Computed values

r²SCAN with HSE06 band edges gives Co₃V/HfO₂ (remark: a learned potential made the glass; doubtful) a hole barrier of 3.799 eV.